Calculated properties

1. intermediate in the gas-phase exchange of ligands between BCl$_3$ and AlI$_3$ to give BCl$_2$I and AlClI$_2$, total spin 0, having both the existing and the new bonds: PBE0-D3(BJ)//ωB97X-D3(BJ) (remark: not checked against measurements) enthalpy at 298 K relative to the separated reactants -21.8 kJ/mol
2. reactant complex (RC) for the ligand-exchange reaction GaF$_3$ + AlH(CH$_3$)$_2$ → GaHF$_2$ + Al(CH$_3$)$_2$F in the gas phase, S = 0: PW6B95-D3(BJ)//ωB97X-D3(BJ) (remark: not checked against measurements) enthalpy at 298 K relative to the separated reactants -191.6 kJ/mol